Simulation summary

r²SCAN predicts that an O atom (bonded to 1 In, 1 Ga and 2 Zn; 2.89 Å from the defect) at an O vacancy holding one H (charge -1; as H on metal; the missing O was bonded to 1 Ga and 2 Zn; nearest metals Ga at 1.8 Å, Zn at 2.0 Å, Zn at 2.7 Å, Ga at 3.0 Å and Ga at 3.3 Å) in amorphous InGaZnO<sub>4</sub> quenched at 3 K/ps (remark: not checked against measurements; a learned potential made the glass; metals trap two of the electrons, and in HSE06 such forms are almost never as stable as charge +1; includes a lasting rearrangement of the glass; without the cell's charged background, about 0.2 eV higher per unit of positive charge; with the core hole its sign may differ) has an O 1s binding energy shift without final-state effects, relative to the O average in the defect-free film of 0.50 eV and an initial-state O 1s core-level binding energy shift relative to the same atom in the defect-free structure of 0.04 eV.